Computed values

HSE06 gives MgCr3O9 (magnesium chromium oxide) [Cc, no. 9] a calculated least direct gap of 2.26 eV.
HSE06 gives Nb3ICl7 [P3m1] a calculated least direct gap of 1.30 eV.
HSE06 gives fluoroperovskite CsCaF3 a calculated least direct gap of 9.24 eV and a calculated band gap with spin-orbit coupling of 9.20 eV.
r²SCAN+rVV10 predicts that Ag3(CO3)2 [P-1] has a calculated least direct gap of 0.47 eV.